Calculated properties

Q: What does HSE06 on r2SCAN geometries give for a Ga atom (bonded to 4 O; 2.50 Å from the defect) at interstitial H (charge -1; as a hydroxyl; nearest metals Ga at 2.4 Å, Ga at 2.5 Å, Ga at 2.7 Å, Ga at 2.8 Å and In at 3.2 Å) in amorphous InGaO_x (In/Ga = 1/2) (remark: such values missed their lab check; a learned potential made the glass; it may ionize in a larger cell; metals trap two of the electrons, and in HSE06 such forms are almost never as stable as charge +1)?
A: The ⁷¹Ga quadrupole coupling C_Q (eQV_zz/h) is -15.5 MHz.

Task: estimate the LAK on r2SCAN geometries result for a Ga atom (bonded to 5 O; 3.07 Å from the defect) at interstitial H (charge -1; as a hydroxyl; nearest metals Ga at 2.2 Å, In at 2.6 Å, Ga at 2.8 Å, Ga at 2.8 Å and Ga at 3.1 Å) in amorphous In-Ga oxide (In:Ga = 1:5) (remark: such values missed their lab check; a learned potential made the glass; metals trap two of the electrons, and in HSE06 such forms are almost never as stable as charge +1; includes a lasting rearrangement of the glass).
Answer: ⁷¹Ga quadrupole coupling C_Q (eQV_zz/h) 14.4 MHz

Q: What does r2SCAN with semicore states give for a Ga atom (bonded to 5 O at 1.88 to 2.01 Å) in amorphous In-Ga-Zn oxide (In:Ga:Zn = 1:2:1) (defect-free, quenched sample 5) (remark: such values missed their lab check; a learned potential made the glass)?
A: The ⁷¹Ga quadrupole coupling C_Q (eQV_zz/h) is 21.8 MHz.

Task: estimate the HSE06 on r2SCAN geometries result for a Ga atom (neighbours O at 1.75, 1.76 and 1.79 Å; nearest metal Ga at 2.95 Å; 2.86 Å from the defect) at an O vacancy (charge +2; the missing O was bonded to 2 Ga and 1 Zn; nearest metals Zn at 2.0 Å, Ga at 2.2 Å, Ga at 2.9 Å, Zn at 3.3 Å and Ga at 3.5 Å) in amorphous GaZnO_x (Ga/Zn = 1/1) (remark: such values missed their lab check; a learned potential made the glass).
Answer: ⁷¹Ga quadrupole coupling C_Q (eQV_zz/h) 63.7 MHz and asymmetry ηQ of the quadrupole coupling tensor 0.34

Task: estimate the HSE06 on r2SCAN geometries result for a Ga atom (bonded to 4 O; 2.70 Å from the defect) at an O vacancy holding one H (charge -1; as H on metal; the missing O was bonded to 2 Ga and 1 Zn; nearest metals Ga at 1.3 Å, Ga at 1.7 Å, Zn at 2.1 Å, Ga at 3.0 Å and Ga at 3.5 Å) in amorphous In-Ga-Zn-O (In:Ga:Zn = 1:4:1) (remark: such values missed their lab check; a learned potential made the glass; metals trap two of the electrons, and in HSE06 such forms are almost never as stable as charge +1; the sign means little, as η is near 1).
Answer: ⁷¹Ga quadrupole coupling C_Q (eQV_zz/h) 16.3 MHz

Task: estimate the HSE06 on r2SCAN geometries result for a Ga atom (neighbours O at 1.92, 1.95, 1.99 and 2.00 Å; H at 1.63 Å; nearest metal In at 3.23 Å; 1.63 Å from the defect) at interstitial H (charge -1; as H on metal; nearest metals Ga at 1.6 Å, In at 2.9 Å, In at 3.1 Å, Zn at 3.2 Å and In at 3.3 Å) in amorphous In-Ga-Zn-O (In:Ga:Zn = 10:1:1) (remark: such values missed their lab check; a learned potential made the glass; the structure isn't a minimum in HSE06; usually not the lowest form at this charge).
Answer: ⁷¹Ga quadrupole coupling C_Q (eQV_zz/h) -21.4 MHz and asymmetry ηQ of the quadrupole coupling tensor 0.46

Task: estimate the LAK on r2SCAN geometries result for a Ga atom (bonded to 4 O at 1.83 to 1.87 Å) (the lower in coupling of 2 such) in amorphous Ga2O3 (defect-free, quenched sample 6) (remark: such values missed their lab check; a learned potential made the glass).
Answer: ⁷¹Ga quadrupole coupling C_Q (eQV_zz/h) -13.4 MHz

Task: estimate the r2SCAN meta-GGA result for a Ga atom (bonded to 4 O; 2.75 Å from the defect) at interstitial H (charge -1; as H on metal; nearest metals Zn at 1.7 Å, Ga at 1.9 Å, Ga at 2.8 Å, In at 2.8 Å and Zn at 2.9 Å) in amorphous In-Ga-Zn-O (In:Ga:Zn = 1:3:6) (remark: such values missed their lab check; a learned potential made the glass; usually not the lowest form at this charge).
Answer: ⁷¹Ga quadrupole coupling C_Q (eQV_zz/h) 21.0 MHz and asymmetry ηQ of the quadrupole coupling tensor 0.21

Task: estimate the LAK on r2SCAN geometries result for a Ga atom (bonded to 4 O; 3.88 Å from the defect) at an O vacancy with one H 4.1 Å away (charge +1; as H on metal; the missing O was bonded to 2 Ga and 1 Zn; the metals nearest to the vacant site are Zn at 2.0 Å, Ga at 2.5 Å, Ga at 3.3 Å, In at 3.6 Å and In at 3.7 Å) in underdense amorphous InGaZnO₄ of density 4.75 g/cm³ (remark: such values missed their lab check; a learned potential made the glass; includes a lasting rearrangement of the glass; the sign means little, as η is near 1).
Answer: ⁷¹Ga quadrupole coupling C_Q (eQV_zz/h) 21.2 MHz

Task: estimate the LAK on r2SCAN geometries result for a Ga atom (bonded to 4 O; 3.28 Å from the defect) at an O vacancy holding one H (charge +1; as H on metal; the missing O was bonded to 2 Ga and 1 Zn; nearest metals Zn at 1.7 Å, Ga at 1.8 Å, Ga at 3.1 Å, Ga at 3.3 Å and Ga at 3.3 Å) in amorphous GaZnO_x (Ga/Zn = 2/1) (remark: such values missed their lab check; a learned potential made the glass).
Answer: ⁷¹Ga quadrupole coupling C_Q (eQV_zz/h) 19.3 MHz

Q: What does HSE06 on r2SCAN geometries give for a Ga atom (bonded to 5 O; 3.40 Å from the defect) at an O vacancy holding one H (charge +1; as H on metal; the missing O was bonded to 4 Zn; nearest metals Zn at 1.7 Å, Zn at 2.0 Å, Zn at 2.2 Å, Zn at 2.7 Å and Zn at 3.2 Å) in amorphous GaZnO_x (Ga/Zn = 1/2) (remark: such values missed their lab check; a learned potential made the glass)?
A: The ⁷¹Ga quadrupole coupling C_Q (eQV_zz/h) is 23.6 MHz.

Task: estimate the r2SCAN meta-GGA result for a Ga atom (bonded to 5 O; 3.83 Å from the defect) at an O vacancy holding two H (charge 0; as two H on metals; the missing O was bonded to 3 Ga; nearest metals Ga at 1.8 Å, Ga at 2.1 Å, Ga at 2.2 Å, Ga at 3.1 Å and Zn at 3.4 Å) in amorphous Ga-Zn oxide (Ga:Zn = 5:1) (remark: such values missed their lab check; a learned potential made the glass; the sign means little, as η is near 1).
Answer: ⁷¹Ga quadrupole coupling C_Q (eQV_zz/h) 9.0 MHz and asymmetry ηQ of the quadrupole coupling tensor 0.98

Task: estimate the r2SCAN meta-GGA result for a Ga atom (bonded to 4 O; to 5 O without the defect; 3.93 Å from the defect) at interstitial H (charge -1; as a hydroxyl; nearest metals Ga at 2.4 Å, In at 2.5 Å, In at 2.6 Å, In at 2.6 Å and In at 2.9 Å) in amorphous InGaO_x (In/Ga = 2/1) (remark: such values missed their lab check; a learned potential made the glass; it may ionize in a larger cell; metals trap two of the electrons, and in HSE06 such forms are almost never as stable as charge +1).
Answer: ⁷¹Ga quadrupole coupling C_Q (eQV_zz/h) -22.8 MHz and asymmetry ηQ of the quadrupole coupling tensor 0.39

Task: estimate the HSE06 on r2SCAN geometries result for a Ga atom (with a share of the trapped electrons; neighbours O at 1.93, 1.96 and 2.00 Å; nearest metal In at 2.80 Å; 1.57 Å from the defect) at an O vacancy (charge 0; the missing O was bonded to 3 In and 1 Ga; nearest metals Ga at 1.6 Å, In at 2.1 Å, In at 2.6 Å, In at 2.6 Å and Ga at 3.6 Å) in amorphous InGaO_x (In/Ga = 1/1) (remark: such values missed their lab check; a learned potential made the glass; the sign means little, as η is near 1).
Answer: ⁷¹Ga quadrupole coupling C_Q (eQV_zz/h) -16.3 MHz and asymmetry ηQ of the quadrupole coupling tensor 0.94

Q: What does LAK on r2SCAN geometries give for a Ga atom (bonded to 4 O; 2.56 Å from the defect) at interstitial H (charge +1; as a hydroxyl; nearest metals Zn at 2.3 Å, Ga at 2.6 Å, Ga at 2.7 Å, In at 2.9 Å and Zn at 2.9 Å) in amorphous In-Ga-Zn-O (In:Ga:Zn = 1:1:4) (remark: such values missed their lab check; a learned potential made the glass)?
A: The ⁷¹Ga quadrupole coupling C_Q (eQV_zz/h) is -8.0 MHz.

Task: estimate the r2SCAN meta-GGA result for a Ga atom (bonded to 5 O; 2.95 Å from the defect) at interstitial H (charge -1; as a hydroxyl; nearest metals In at 2.7 Å, Zn at 2.7 Å, Zn at 2.7 Å, Ga at 2.9 Å and Zn at 3.0 Å) in amorphous In-Ga-Zn-O (In:Ga:Zn = 2:1:2) (remark: such values missed their lab check; a learned potential made the glass; metals trap two of the electrons, and in HSE06 such forms are almost never as stable as charge +1; includes a lasting rearrangement of the glass).
Answer: ⁷¹Ga quadrupole coupling C_Q (eQV_zz/h) -16.1 MHz and asymmetry ηQ of the quadrupole coupling tensor 0.61